Calculated properties

scalar-relativistic LDA predicts that an isolated pair of neutral Ga and Rb atoms (lowest electronic state found, head-on collision, by centre-of-mass energy) (remark: not checked against measurements) has a minimum internuclear distance at a collision energy of 1000 eV of 0.606 Å and a minimum internuclear distance at a collision energy of 3000 eV of 0.4218 Å.
scalar-relativistic MP2 gives an isolated pair of neutral Ag and I atoms (lowest electronic state found, head-on collision, by centre-of-mass energy) (remark: not checked against measurements; less sure, as one determinant describes the pair poorly) a minimum internuclear distance at a collision energy of 300 eV of 0.987 Å.
scalar-relativistic r2SCAN predicts that an isolated pair of neutral Ni and In atoms (lowest electronic state found, head-on collision, by centre-of-mass energy) (remark: not checked against measurements) has a minimum internuclear distance at a collision energy of 1 eV of 1.857 Å, a minimum internuclear distance at a collision energy of 3 eV of 1.748 Å, a minimum internuclear distance at a collision energy of 10 eV of 1.565 Å, a minimum internuclear distance at a collision energy of 30 eV of 1.351 Å, a minimum internuclear distance at a collision energy of 100 eV of 1.093 Å and a minimum internuclear distance at a collision energy of 300 eV of 0.851 Å.
scalar-relativistic MP2 gives the I–Bi pair (neutral atoms, isolated) (lowest-energy electronic solution found, head-on encounter, energy as ECM) (remark: not checked against measurements; lacks spin-orbit coupling, which matters here) a minimum internuclear distance at a collision energy of 1 eV of 2.197 Å, a minimum internuclear distance at a collision energy of 3 eV of 2.096 Å, a minimum internuclear distance at a collision energy of 10 eV of 1.897 Å, a minimum internuclear distance at a collision energy of 30 eV of 1.644 Å and a minimum internuclear distance at a collision energy of 100 eV of 1.331 Å.
scalar-relativistic PBE0 predicts that the Mg–Pt pair (neutral atoms, isolated) (lowest-energy electronic solution found, head-on encounter, energy as ECM) (remark: not checked against measurements) has a minimum internuclear distance at a collision energy of 300 eV of 0.782 Å, a minimum internuclear distance at a collision energy of 1000 eV of 0.552 Å and a minimum internuclear distance at a collision energy of 3000 eV of 0.3824 Å.
scalar-relativistic MP2 gives the Ca–Ge pair (neutral atoms, isolated) (lowest-energy electronic solution found, head-on encounter, energy as ECM) (remark: not checked against measurements) a minimum internuclear distance at a collision energy of 1000 eV of 0.526 Å and a minimum internuclear distance at a collision energy of 3000 eV of 0.3576 Å.
scalar-relativistic CCSD(T) gives the Se–Ag pair (neutral atoms, isolated) (lowest-energy electronic solution found, head-on encounter, energy as ECM) (remark: not checked against measurements) a minimum internuclear distance at a collision energy of 1000 eV of 0.647 Å and a minimum internuclear distance at a collision energy of 3000 eV of 0.4631 Å.
scalar-relativistic MP2 predicts that the Ge–Rh pair (neutral atoms, isolated) (lowest-energy electronic solution found, head-on encounter, energy as ECM) (remark: not checked against measurements) has a minimum internuclear distance at a collision energy of 30 eV of 1.319 Å and a minimum internuclear distance at a collision energy of 100 eV of 1.092 Å.
scalar-relativistic PBE0 gives an isolated pair of neutral Y and Ta atoms (lowest electronic state found, head-on collision, by centre-of-mass energy) (remark: not checked against measurements; lacks spin-orbit coupling, which matters here) a minimum internuclear distance at a collision energy of 1 eV of 1.892 Å, a minimum internuclear distance at a collision energy of 3 eV of 1.806 Å, a minimum internuclear distance at a collision energy of 10 eV of 1.635 Å, a minimum internuclear distance at a collision energy of 30 eV of 1.432 Å and a minimum internuclear distance at a collision energy of 100 eV of 1.172 Å.
scalar-relativistic ωB97M-V predicts that the S–Kr pair (neutral atoms, isolated) (lowest-energy electronic solution found, head-on encounter, energy as ECM) (remark: not checked against measurements) has a minimum internuclear distance at a collision energy of 1000 eV of 0.524 Å and a minimum internuclear distance at a collision energy of 3000 eV of 0.347 Å.
scalar-relativistic r2SCAN predicts that the F–Ga pair (neutral atoms, isolated) (lowest-energy electronic solution found, head-on encounter, energy as ECM) (remark: not checked against measurements) has a minimum internuclear distance at a collision energy of 1 eV of 1.294 Å, a minimum internuclear distance at a collision energy of 3 eV of 1.256 Å, a minimum internuclear distance at a collision energy of 10 eV of 1.164 Å, a minimum internuclear distance at a collision energy of 30 eV of 1.024 Å, a minimum internuclear distance at a collision energy of 100 eV of 0.820 Å and a minimum internuclear distance at a collision energy of 300 eV of 0.604 Å.
scalar-relativistic LDA gives an isolated pair of neutral As and Bi atoms (lowest electronic state found, head-on collision, by centre-of-mass energy) (remark: not checked against measurements; lacks spin-orbit coupling, which matters here) a minimum internuclear distance at a collision energy of 1 eV of 1.847 Å, a minimum internuclear distance at a collision energy of 3 eV of 1.787 Å, a minimum internuclear distance at a collision energy of 10 eV of 1.650 Å, a minimum internuclear distance at a collision energy of 30 eV of 1.450 Å and a minimum internuclear distance at a collision energy of 100 eV of 1.185 Å.
scalar-relativistic Hartree-Fock gives the C–Sn pair (neutral atoms, isolated) (lowest-energy electronic solution found, head-on encounter, energy as ECM) (remark: not checked against measurements) a minimum internuclear distance at a collision energy of 1 eV of 1.651 Å, a minimum internuclear distance at a collision energy of 3 eV of 1.563 Å, a minimum internuclear distance at a collision energy of 10 eV of 1.377 Å, a minimum internuclear distance at a collision energy of 30 eV of 1.132 Å, a minimum internuclear distance at a collision energy of 100 eV of 0.856 Å and a minimum internuclear distance at a collision energy of 300 eV of 0.636 Å.
scalar-relativistic MP2 gives the Cl–Ru pair (neutral atoms, isolated) (lowest-energy electronic solution found, head-on encounter, energy as ECM) (remark: not checked against measurements) a minimum internuclear distance at a collision energy of 1000 eV of 0.554 Å and a minimum internuclear distance at a collision energy of 3000 eV of 0.3792 Å.
scalar-relativistic PBE0 gives the Rb–In pair (neutral atoms, isolated) (lowest-energy electronic solution found, head-on encounter, energy as ECM) (remark: not checked against measurements) a minimum internuclear distance at a collision energy of 1 eV of 2.494 Å, a minimum internuclear distance at a collision energy of 3 eV of 2.209 Å, a minimum internuclear distance at a collision energy of 10 eV of 1.849 Å, a minimum internuclear distance at a collision energy of 30 eV of 1.523 Å, a minimum internuclear distance at a collision energy of 100 eV of 1.191 Å and a minimum internuclear distance at a collision energy of 300 eV of 0.929 Å.
scalar-relativistic PBE0 gives the Be–As pair (neutral atoms, isolated) (lowest-energy electronic solution found, head-on encounter, energy as ECM) (remark: not checked against measurements) a minimum internuclear distance at a collision energy of 1 eV of 1.583 Å, a minimum internuclear distance at a collision energy of 3 eV of 1.473 Å, a minimum internuclear distance at a collision energy of 10 eV of 1.254 Å, a minimum internuclear distance at a collision energy of 30 eV of 0.989 Å, a minimum internuclear distance at a collision energy of 100 eV of 0.707 Å and a minimum internuclear distance at a collision energy of 300 eV of 0.505 Å.
scalar-relativistic r2SCAN gives the F–Mn pair (neutral atoms, isolated) (lowest-energy electronic solution found, head-on encounter, energy as ECM) (remark: not checked against measurements) a minimum internuclear distance at a collision energy of 1000 eV of 0.3898 Å and a minimum internuclear distance at a collision energy of 3000 eV of 0.2424 Å.
scalar-relativistic r2SCAN gives the Pd–Lu pair (neutral atoms, isolated) (lowest-energy electronic solution found, head-on encounter, energy as ECM) (remark: not checked against measurements) a minimum internuclear distance at a collision energy of 1 eV of 1.769 Å, a minimum internuclear distance at a collision energy of 3 eV of 1.708 Å, a minimum internuclear distance at a collision energy of 10 eV of 1.575 Å, a minimum internuclear distance at a collision energy of 30 eV of 1.395 Å, a minimum internuclear distance at a collision energy of 100 eV of 1.157 Å and a minimum internuclear distance at a collision energy of 300 eV of 0.938 Å.
scalar-relativistic MP2 predicts that an isolated pair of neutral Co and Se atoms (lowest electronic state found, head-on collision, by centre-of-mass energy) (remark: not checked against measurements) has a minimum internuclear distance at a collision energy of 3 eV of 1.581 Å, a minimum internuclear distance at a collision energy of 10 eV of 1.427 Å and a minimum internuclear distance at a collision energy of 30 eV of 1.232 Å.
scalar-relativistic MP2 gives the Ni–Zn pair (neutral atoms, isolated) (lowest-energy electronic solution found, head-on encounter, energy as ECM) (remark: not checked against measurements; far from CCSD(T), as second order isn't enough) a minimum internuclear distance at a collision energy of 1 eV of 1.687 Å, a minimum internuclear distance at a collision energy of 3 eV of 1.594 Å and a minimum internuclear distance at a collision energy of 10 eV of 1.422 Å.
scalar-relativistic LDA gives the C–Re pair (neutral atoms, isolated) (lowest-energy electronic solution found, head-on encounter, energy as ECM) (remark: not checked against measurements) a minimum internuclear distance at a collision energy of 300 eV of 0.638 Å, a minimum internuclear distance at a collision energy of 1000 eV of 0.4398 Å and a minimum internuclear distance at a collision energy of 3000 eV of 0.293 Å.
scalar-relativistic r2SCAN predicts that the Ta–Tl pair (neutral atoms, isolated) (lowest-energy electronic solution found, head-on encounter, energy as ECM) (remark: not checked against measurements) has a minimum internuclear distance at a collision energy of 300 eV of 1.022 Å, a minimum internuclear distance at a collision energy of 1000 eV of 0.779 Å and a minimum internuclear distance at a collision energy of 3000 eV of 0.588 Å.
scalar-relativistic CCSD(T) gives an isolated neutral Pd–Pd atom pair (lowest-energy electronic solution found, head-on encounter, energy as ECM) (remark: not checked against measurements) a minimum internuclear distance at a collision energy of 1 eV of 1.994 Å, a minimum internuclear distance at a collision energy of 3 eV of 1.859 Å, a minimum internuclear distance at a collision energy of 10 eV of 1.654 Å, a minimum internuclear distance at a collision energy of 30 eV of 1.435 Å, a minimum internuclear distance at a collision energy of 100 eV of 1.170 Å and a minimum internuclear distance at a collision energy of 300 eV of 0.927 Å.
scalar-relativistic LDA predicts that an isolated pair of neutral P and Ir atoms (lowest electronic state found, head-on collision, by centre-of-mass energy) (remark: not checked against measurements) has a minimum internuclear distance at a collision energy of 1000 eV of 0.579 Å and a minimum internuclear distance at a collision energy of 3000 eV of 0.4077 Å.
scalar-relativistic ωB97M-V predicts that the Mg–Sb pair (neutral atoms, isolated) (lowest-energy electronic solution found, head-on encounter, energy as ECM) (remark: not checked against measurements) has a minimum internuclear distance at a collision energy of 1000 eV of 0.527 Å.
scalar-relativistic PBE0 gives the Br–Te pair (neutral atoms, isolated) (lowest-energy electronic solution found, head-on encounter, energy as ECM) (remark: not checked against measurements) a minimum internuclear distance at a collision energy of 1000 eV of 0.681 Å and a minimum internuclear distance at a collision energy of 3000 eV of 0.4784 Å.
scalar-relativistic r2SCAN gives an isolated pair of neutral H and P atoms (lowest electronic state found, head-on collision, by centre-of-mass energy) (remark: not checked against measurements) a minimum internuclear distance at a collision energy of 1000 eV of 0.1138 Å and a minimum internuclear distance at a collision energy of 3000 eV of 0.0518 Å.
scalar-relativistic MP2 predicts that an isolated pair of neutral Cu and Bi atoms (lowest electronic state found, head-on collision, by centre-of-mass energy) (remark: not checked against measurements) has a minimum internuclear distance at a collision energy of 300 eV of 0.916 Å.
scalar-relativistic CCSD(T) gives the Na–K pair (neutral atoms, isolated) (lowest-energy electronic solution found, head-on encounter, energy as ECM) (remark: not checked against measurements) a minimum internuclear distance at a collision energy of 1 eV of 2.143 Å, a minimum internuclear distance at a collision energy of 3 eV of 1.832 Å, a minimum internuclear distance at a collision energy of 10 eV of 1.498 Å, a minimum internuclear distance at a collision energy of 30 eV of 1.205 Å, a minimum internuclear distance at a collision energy of 100 eV of 0.856 Å and a minimum internuclear distance at a collision energy of 300 eV of 0.609 Å.
scalar-relativistic MP2 gives the Cr–I pair (neutral atoms, isolated) (lowest-energy electronic solution found, head-on encounter, energy as ECM) (remark: not checked against measurements; less sure, as one determinant describes the pair poorly) a minimum internuclear distance at a collision energy of 3000 eV of 0.4383 Å.
scalar-relativistic CCSD(T) gives the B–Mn pair (neutral atoms, isolated) (lowest-energy electronic solution found, head-on encounter, energy as ECM) (remark: not checked against measurements; less sure, as one determinant describes the pair poorly) a minimum internuclear distance at a collision energy of 1 eV of 1.458 Å and a minimum internuclear distance at a collision energy of 30 eV of 0.906 Å.
scalar-relativistic ωB97M-V gives the Cs–Ta pair (neutral atoms, isolated) (lowest-energy electronic solution found, head-on encounter, energy as ECM) (remark: not checked against measurements; lacks spin-orbit coupling, which matters here) a minimum internuclear distance at a collision energy of 1 eV of 2.402 Å, a minimum internuclear distance at a collision energy of 3 eV of 2.172 Å, a minimum internuclear distance at a collision energy of 10 eV of 1.879 Å, a minimum internuclear distance at a collision energy of 30 eV of 1.599 Å and a minimum internuclear distance at a collision energy of 100 eV of 1.289 Å.